wurtzite-stannite Cu₂CdSiSe₄ by HSE06 → lattice constant a 8.044 Å, lattice constant b 6.866 Å, lattice constant c 6.597 Å
monoclinic Zn₃HgV₄O₁₄ [C2] by r²SCAN → hole mass (harmonic mean over directions) 2.266 m_e, median energy of the optical transitions 5.897 eV
tetragonal GdScSi [I4/mmm] by PBEsol → computed band gap 0.00 eV
monoclinic Ti₁₀SiGe [C2/m] by PET-OMAD-S (machine-learned potential) → shear modulus (Hill average) 40.11 GPa, Young's modulus (Hill average) 107.4 GPa, highest zone-centre vibration of the computed cell 296.8 cm⁻¹, energy of mixing from Ti5Si and Ti5Ge in the Cmmm structure 0.873 meV/atom, Poisson's ratio (Hill average) 0.339, longitudinal speed of sound in a polycrystal 5.680 km/s
(112̄0) hexagonal Mg₂RuSn surface [P6₃/mmc], 9.1 Å slab by r²SCAN → surface energy 1.11 J/m2
orthorhombic Cr₃CAs [Cmcm], neutral C vacancy (VC), 30-atom supercell by PBEsol (remark: not the ground state) → mean outward shift of the defect site's first shell of neighbours -0.085 Å, largest shift of a host atom 0.183 Å
tetragonal CaPd₂Ag₄ [I4/mmm], neutral Pd-on-Ag antisite defect (PdAg), 28-atom simulation cell, with respect to the elemental phases by HSE06 (remark: doubtful: it includes the strain energy of another functional's geometry) → defect formation energy -0.48 eV
orthorhombic Ir₆Zn₃Al₂Ga [Cmmm] by r²SCAN → bulk modulus 242 GPa
monoclinic Mn₆Al₂GaB₆ [C2/m] by PBEsol+DMFT → largest lasting moment of a d shell in the paramagnet 0.509 μB, largest instantaneous moment of a d shell 1.901 μB, mass enhancement of the quasiparticles 1.644
zinc-blende MgSe [F-43m], Er substituting for Mg, 1 in 27 by LC-ωPBE → largest spin moment on one atom 1.975 μB
(112̄0) hexagonal KBaBi surface [P6₃/mmc], 12.1 Å slab by PBEsol → work function 2.67 eV
sillimanite (Al₂SiO₅) [Pnma], Ni on the Al site (NiAl) (6-fold site), substituted fraction x = 1/8 by PBEsol → net spin moment of the cell 1 μB, largest spin moment on one atom 0.782 μB
(110) tetragonal V₂Mn₃Al surface [P4/mmm], 8.1 Å slab by r²SCAN+rVV10 (remark: doubtful) → density of states within about 0.2 eV of the Fermi level 0.565 states/eV per atom, spin polarisation near the Fermi level -0.56 %, largest spin moment on one atom 3.612 μB
MgNbCo₂, (110)-oriented slab, ~9 Å thick, outermost Co replaced by Ni by r²SCAN (remark: doubtful) → work function 4.22 eV
(110) tetragonal Hf₄TiN₅ surface [I4/m], 14.9 Å slab by r²SCAN → work function 2.74 eV
Hf4AlP [I422], Nb substituting for Hf, 1 in 16 by PBEsol → substitution energy 0.23 eV
(110) tetragonal SrCa₂Al surface [P4mm], 8.2 Å slab by r²SCAN → computed band gap 0.00 eV
rhombohedral InSb₂Se [R3m] by r²SCAN (remark: doubtful: it includes the strain energy of another functional's geometry) → energy of formation -0.24 eV/atom
monoclinic NbWMoSe₆ [Cm], 2D sheet, 1 layer thick by OFR2 → density of states within about 0.2 eV of the Fermi level 0.492 states/eV per atom
HfPt2S6 [R-3], Bi substituting for Hf, 1 in 4 by r²SCAN+D3(BJ) (remark: doubtful: the moment doesn't fit the electron count, so bands are partly filled on this k-mesh) → computed widest gap near the Fermi level 0.495 eV, computed gap between filled and empty levels 0.000 eV
(100) tetragonal Ta₂AuAl surface [I4/mmm], 7.8 Å slab by HSE06 → density of states within about 0.2 eV of the Fermi level 0.537 states/eV per atom
(101) tetragonal MoNi₄ surface [I4/m], 11.9 Å slab by AM05 → work function 4.28 eV
(010) monoclinic PtNi₂Cu₃ surface [Cm], 5.2 Å slab by HSE03 (remark: doubtful: it includes the strain energy of another functional's geometry) → surface energy 1.16 J/m2
Ni3In [Pm-3m], Sb substituting for In, 1 in 8 by PBEsol (remark: doubtful: the average over energy may be far from the value at the Fermi level itself, and can even change the other way) → spin polarisation near the Fermi level -20.49 %